Calculated properties

vacant O site near the boundary between non-crystalline HfO2 and non-crystalline InGaZn4O7, at a depth of 6.7 Å in amorphous InGaZn4O7 from interface 1, with 2 Ga and 1 Zn nearest neighbors by HSE (remark: one site in one model; not converged with the cell's size; a lower structure may be missing; this method missed its lab check) => defect effective U parameter centered on charge state +1 -2.36 eV
gas-phase reaction GeMe3(NEt2) → GeMe2(NEt2) + Me by a collision-limit estimate on r²SCAN-D4//PBE0-D3(BJ) (remark: not checked against measurements) => common logarithm of an upper bound on the high-pressure-limit rate constant in s⁻¹ at 200 °C -13.4, common logarithm of an upper bound on the high-pressure-limit rate constant in s⁻¹ at 300 °C -7.9, common logarithm of an upper bound on the high-pressure-limit rate constant in s⁻¹ at 400 °C -4.0
amorphous SiO2, one CH4 molecule by r²SCAN+rVV10 (remark: not checked against measurements; a learned potential made the glass) => incorporation energy at the lowest-energy site (relative to the isolated gas species, negative if bound, median of 5 supercells) -0.30 eV, dissolution energy at the most favorable site including zero-point energy (referenced to the free gas, negative for binding, median across 5 cells) -0.27 eV
normal spinel MgAl2O4, substitutional arsenic impurity at the aluminum site, μi = μi(pure element) for every species by r²SCAN with HSE06 band edges (remark: not checked against measurements) => defect formation enthalpy with the Fermi energy at midgap 7.52 eV, preferred defect charge q with the electron chemical potential at mid-gap 0.00 e